DFT results

orthorhombic Ba$_2$(BO$_3$)(NO$_3$) (space group Pmmn) by r²SCAN => volume per atom 13.5 Å³/atom
SrPt4Sn2 (space group I4/mcm) by PBE => heat of formation -0.61 eV/atom
Tl2MgSiTe4 (space group I-42m, no. 121) by HSEsol => theoretical minimum direct band gap 0.90 eV, density ρ 6.63 g/cc, energy relative to competing phases -17 meV atom⁻¹
CsOH·2H2O (space group I4mm) by r²SCAN+rVV10 => density ρ 3.21 g/cc, energy relative to competing phases 17 meV atom⁻¹, cohesive energy per atom 3.58 eV/atom